Simulation summary

1. MgBeSe2 (P-4m2): r²SCAN+D3(BJ) (remark: doubtful: it includes the strain energy of another functional's geometry) mixing enthalpy with respect to F-43m MgSe and F-43m BeSe 76.61 meV atom⁻¹